Calculated properties

| Crystal | System | Functional | Remark | Mean H-Si ICOHP (added H bonded to 1 Si) [eV] | Mean H-Si bond order ICOBI (added H bonded to 1 Si) |
|---|---|---|---|---|---|
| restructured bare (0001) surface of β-Si3N4 following adsorption of 5.3 hydrogen atoms per square nanometer | surface area of 1.50 nm² per cell | r2SCAN+rVV10 | a rebuilt layer, which a real surface needn't reach; from a provisional projection | -6.42 | 0.86 |